Simulation summary

With DFT-r2SCAN, we obtain for the (100) surface of HfAu5 (space group C2/m) (8.8 Å film) a surface energy of 1.10 J/m2.
Calculations on the (110) face of Ni2AgSi (nickel silver silicide) (space group P4/mmm) (9.7 Å film) with DFT-r2SCAN yield a surface energy of 1.40 J/m2.